Simulation summary

We ran r²SCAN on intermetallic Sr₂MgZn₆ in No. 164 and found that its Zn 3d electron count per atom (filled states) is 10 and its occupied Zn 3d band center relative to the Fermi level is -7.40 eV. When Al₆Am₄O₁₂Se in No. 217 is calculated with r²SCAN, the V/N is 17.4 Å^3/atom. When ZnGaAlTe₂Se₂ in No. 5 is calculated with r2SCAN+rVV10, the electron effective mass along [100] is 0.30 m₀, the effective mass of electrons along the ab-plane normal is 0.38 m₀ and the electron effective mass along the b axis is 0.40 m₀. We ran r2SCAN+rVV10 on Na2SO4·8H2O in P-1 and found that its distance between the nearest hydrogen and oxygen atoms is 0.97 Å, its distance between the nearest sulfur and oxygen atoms is 1.48 Å and its distance between the nearest sodium and oxygen atoms is 2.31 Å. We ran r²SCAN on YRhSi₃ (yttrium rhodium silicide) in No. 65 and found that its intraband plasma frequency is 3.91 eV, its root-mean-square Fermi velocity is 4.91 ×10⁵ m/s, its interconnect figure of merit ρλ is 17.6 ×10⁻¹⁶ Ω m², its lowest free-carrier plasma energy is 2.71 eV, its highest plasma frequency ωp in any direction is 4.53 eV and its resistivity–mean free path product along the best axis is 13.7 ×10⁻¹⁶ Ω m². We ran HSE06 on SrCaHf₂O₆ (strontium calcium hafnium oxide) in No. 26 and found that its calculated bandgap energy is 6.01 eV. When intermetallic Mg₁₂AuIn₃ in No. 123 is calculated with r²SCAN, the formation energy per atom is -0.16 eV atom⁻¹. When Ba2SrMoO6 in I4/m is calculated with HSE06, the calculated bandgap energy is 3.62 eV. We ran r2SCAN+rVV10 on C₈H₁₀N₁₄O₄ in No. 2 and found that its electron effective mass along [100] is 1.3 m₀. We ran r2SCAN+U on Sr₇LaFe₈O₂₄ (strontium lanthanum iron oxide) in No. 221 and found that its slope of ln(magnetic moment) vs. ln(volume) is 0.19 and its inverse volume compressibility is 169 GPa. When V4Mo3Rh in Pmmm is calculated with r²SCAN (remark: metallic, and in good metals electrons carry most of the heat), the ratio of bulk modulus to shear modulus is 2.67, the longitudinal sound velocity is 6.43 km/s, the shear wave velocity is 3.21 km/s, the Debye velocity is 3.61 km/s, the TD is 444 K and the minimal lattice thermal conductivity (k_min) is 1.2 W/m·K. When Cu(CO)(HSO₄) in No. 14 is calculated with r2SCAN+rVV10, the m*h,a is 4.2 m₀ and the b-axis hole effective mass is 5.1 m₀. When MgFe₂SnO₆ (magnesium iron tin oxide) in No. 146 is calculated with r2SCAN+U, the mean Bader atomic volume of magnesium is 4.7 Å³, the mean Bader atomic volume of iron is 7.8 Å³, the mean Bader atomic volume of tin is 10.0 Å³ and the mean Bader atomic volume of oxygen is 12.8 Å³. We ran r²SCAN on intermetallic Mg₆Zn₂Ga in No. 71 and found that its distance between nearest zinc atoms is 2.45 Å, its distance between the nearest magnesium and zinc atoms is 2.68 Å and its distance between the nearest magnesium and gallium atoms is 2.86 Å. When intermetallic Ba₂RhPt₃Bi₄ in No. 115 is calculated with r2SCAN+rVV10, the unscreened Drude plasma frequency ħω_p is 3.90 eV, the minimum Drude plasma frequency over polarization directions is 1.91 eV, the position of the lowest plasmon resonance is 11.03 eV, the Q_LSP (−ε′/ε″) at 633 nm is 0.05, the fraction of incident sunlight absorbed by an opaque specimen is 46 % and the visible light transmittance of a 10 nm film is 39 %. We ran r²SCAN on intermetallic Ta₂Cr₃Co in No. 166 and found that its Ta 5d electron count per atom (filled states) is 4.0, its occupied Ta 5d band center relative to the Fermi level is -2.39 eV, its Cr 3d electron count per atom (filled states) is 5.2, its occupied Cr 3d band center relative to the Fermi level is -2.07 eV, its Co 3d electron count per atom (filled states) is 7.7 and its occupied Co 3d band center relative to the Fermi level is -2.82 eV. We ran r2SCAN+rVV10 on C₁₃H₁₆O₂ in No. 5 and found that its calculated min. direct gap is 3.93 eV. When intermetallic La₃YPt₄ in No. 2 is calculated with r²SCAN, the worst-axis ρ0λ is 20.7 ×10⁻¹⁶ Ω m². We ran r²SCAN on NbRh5Si in P4/mmm and found that its V/N is 14.5 Å^3/atom. When Hf8Bi in I4/mmm is calculated with r²SCAN, the formation energy per atom is -0.05 eV atom⁻¹. When Y3Al4 in Cmcm is calculated with r²SCAN, the V/N is 23.5 Å^3/atom. When MnFeRuSi (manganese iron ruthenium silicide) in No. 216 is calculated with r²SCAN, the Mn 3d PDOS at EF (states/eV/Mn atom) is 0.48, the Fe 3d PDOS at EF (states/eV/Fe atom) is 1.00, the Ru 4d PDOS at EF (states/eV/Ru atom) is 0.50 and the Si 3p PDOS at EF (states/eV/Si atom) is 0.12. When LaPd5InP2 in P4/mmm is calculated with r²SCAN, the In quadrupolar coupling magnitude is 8.79 MHz, the frequency of the uppermost In NQR line is 1.46 MHz, the Vzz at the P nucleus is 7.76 ×10²¹ V/m² and the (Vxx − Vyy)/Vzz at the P site is 0.00. We ran r²SCAN on FrAmO₂ (francium americium oxide) in No. 194 and found that its formation energy per atom is -2.42 eV atom⁻¹.